First-principles data

With r²SCAN, we obtain for a nitrogen vacancy next to substitutional cadmium on the gallium site in wurtzite GaN in P6_3mc (charge state +2) a Q_Ga (Bader, single atom at r = 3.8 Å from the defect centre) of 1.62 e, a Ga Bader charge averaged over 2 atoms located 4.0 Å from the center of the defect of 1.62 e and a N Bader charge averaged over 2 atoms located 4.0 Å from the center of the defect of -1.59 e.